Calculated properties

## K5Pr4Si4O16F (I-4)
r2SCAN results
maximum longitudinal piezoelectric coefficient e33*: 0.05 C/m2
largest longitudinal piezoelectric modulus d: 0.7 pC/N
highest piezoelectric d constant for shear deformation: 5.4 pC/N
abs(dh): 0.0 pC/N
longitudinal piezoelectric g constant maximised over direction: 7.9 mV m/N
maximum piezoelectric coupling k² for the thickness mode: 0.0 %

## Cu6ZrWS8 (F-43m)
r2SCAN results
maximum longitudinal piezoelectric coefficient e33*: 0.14 C/m2
largest longitudinal piezoelectric modulus d: 3.6 pC/N
highest piezoelectric d constant for shear deformation: 6.3 pC/N
abs(dh): 0.0 pC/N
longitudinal piezoelectric g constant maximised over direction: 61.1 mV m/N
maximum piezoelectric coupling k² for the thickness mode: 0.5 %